Simulation summary

β-Si<sub>3</sub>N<sub>4</sub>(0001) functionalized with NH<sub>2</sub> at 6.0/nm² and NH at 6.0/nm², band of the antisymmetric Si-N stretch of NH bonded to two Si (one mode per cell) at the reacting site after the step N-H* + SiH3(NiPr2) → N-SiH3* + HNiPr2, A<sub>cell</sub> = 1.5 nm² by GGA-PBEsol (remark: the product may have lower forms) => average length of the stretching bonds 1.721 Å
a free-standing (101) film of 6 cation layers cut from anatase (I41/amd) TiO2, 2×1 cell, bare, doped with 1 Hf for Ti per 39 Å² cell, dopants in the second cation layer by PBEsol on r2SCAN+rVV10 geometries (remark: not checked against measurements) => solution energy (taking up monoclinic HfO2 and giving off rutile TiO2) 0.481 eV per Hf, dopant-induced shift in the vacuum-level step ΔE<sub>vac</sub> (dopant side minus far side) 0.10 eV
rhenium (space group P6<sub>3</sub>/mmc) by RPBE on rescaled r2SCAN geometries (remark: not checked against measurements) => bulk Sharvin conductance per unit area in the [11-20] direction at room temperature 1.10 ×10¹⁵ S/m²
Si(100)-(2×1), with one OH and one H on each dimer, and every OH on the same side of the row, reaction O-H* + Ti(NMe2)4 → O-Ti(NMe2)3* + HNMe2 (first ligand exchange), 1.18 nm² cell by HSE06-D3(BJ)//r2SCAN+rVV10 with a ωB97M-V cluster correction (remark: not checked against measurements) => reactant E<sub>ad</sub> (negative for exothermic adsorption) -0.95 eV, overall reaction energy ΔE (isolated reactants → isolated products) -1.58 eV, E(adsorbed products before desorption) − E(separated reactants) -2.13 eV, gaseous product desorption energy 0.55 eV
amorphous In-Ga oxide (In:Ga = 1:1), O atom (bonded to 2 In and 1 Ga; 3.10 Å from the defect) at an O vacancy holding two H (charge +2; as one H on metal and a hydroxyl; the missing O was bonded to 3 In and 1 Ga; nearest metals In at 2.0 Å, In at 2.2 Å, Ga at 2.4 Å, In at 2.8 Å and In at 3.8 Å) by r²SCAN (remark: not checked against measurements; a learned potential made the glass; without the cell's charged background, about 0.2 eV higher per unit of positive charge; with the core hole its sign may differ) => ΔE<sub>B</sub>(O 1s, initial state) with respect to the pristine-film O average 0.09 eV, initial-state contribution to the O 1s binding energy shift, referenced to the same atom with no defect present 0.04 eV
cubic indium oxide, N replacing O, charge +2, spin 1/2, about C1 symmetry, nucleus: O with 1 N at 1.39 Å and 2 In at 2.21 to 2.48 Å, 1.39 Å from the atom with the most spin by HSE => principal component of A(¹⁷O) with the smallest absolute value 18.4 MHz, ¹⁷O principal hyperfine coupling constant (middle by magnitude) 21.9 MHz, ¹⁷O A-tensor eigenvalue of largest magnitude -120 MHz, core spin-polarisation contribution to A<sub>iso</sub>(¹⁷O) 38.4 MHz
amorphous HfO2 with 6.7 OH per nm², C atom (bonded to H and 2 C; one of 5 alike) of intact adsorbed aniline, coverage 0.84 per nm² by HSE06 ΔSCF on r2SCAN+rVV10 geometries (remark: not checked against measurements; one small patch, and a learned potential made the glass) => C 1s core-level shift (CLS) vs. C bonded to H and 2 C in gas-phase aniline, averaged over 5 such atoms -0.43 eV
alpha-quartz silica, Zr replacing Si neighboring Ga replacing Si, total magnetization (μB): 1 for q = 0, 0 for q = -1 by HSE (remark: the pair isn't bound at some charges; such energies were too low in their lab check) => vertical emission energy for recombination of a conduction band electron with the defect in charge state 0 4.53 eV, vertical optical ionization energy, electron to the conduction band, initial charge state -1 7.31 eV, vertical photoluminescence energy for hole capture at charge -1 0.51 eV, Franck-Condon photoionization energy for hole release from charge 0 3.30 eV
hafnon (hafnium silicate), H in an interstitial position neighboring B replacing Si, charge +1, spin 1/2, about C1 symmetry, nucleus: O with 1 B at 1.55 Å and 2 Hf at 2.33 to 2.46 Å, with the most spin by r2SCAN on HSE06 geometries => quadrupolar coupling constant χ of oxygen-17 -10.9 MHz, atomic spin population (Voronoi partitioning) 0.735 electrons
aluminum nitride (space group P6<sub>3</sub>mc), carbon on the aluminum sublattice at a threading edge dislocation with b = 1/3⟨11-20⟩, Burgers vector 1/3⟨11-20⟩, line along [0001], glide plane (1-100), core structure: 4 ring, one defect per 10.0 Å of line by r²SCAN => shortest interatomic distance to C at the core in charge state +1 1.31 Å, Löwdin Q(C), core site, charge state +1 0.44 e, separation between the most favourable binding site and the centre of the dislocation core in charge state +1 2.6 Å, Voronoi excess volume, before segregation, of its most favourable core site at charge +1 -0.8 %
the aqueous cleavage of the Sc-O bond of ScF2(H2O)-OSc(OH)2(H2O) (a cluster model of Sc2O3) by acid hydrolysis with H3O⁺, 3 further explicit waters, etchant at 1 mol/L, hydrolysis by ωB97M-V/SMD//B3LYP-D4 (remark: this method missed its lab check; the metal has fewer neighbors than in many solids, so may react far more easily than its film; the metal may hold too few waters; ωB97M-V's barriers on metals are below measured ones; forms with a further bridge, which can be much lower, were left out) => activation free energy at 25 °C (largest rise from the reactants or any earlier minimum) 50.4 kJ mol⁻¹, common logarithm of the transition-state theory (TST) rate per bond per second in 1 molar etchant at 25 °C 4.0
loss of one Cl from adsorbed SiCl<sub>3</sub>N(C(CH<sub>3</sub>)(NCH(CH<sub>3</sub>)<sub>2</sub>))(CH(CH<sub>3</sub>)<sub>2</sub>) to adsorbed SiCl<sub>2</sub>N(C(CH<sub>3</sub>)(NCH(CH<sub>3</sub>)<sub>2</sub>))(CH(CH<sub>3</sub>)<sub>2</sub>) plus adsorbed Cl on Ni/Si-terminated NiSi(010) in the b < a < c setting by RPBE//rev-vdW-DF2 (remark: a lower, chelated state may have been missed; may include a sideways shift of the top layer, which this method favours; the reactant is unbound in this method, so this means little) => activation energy (E<sub>a</sub>) relative to the adsorbed reactant state 1.34 eV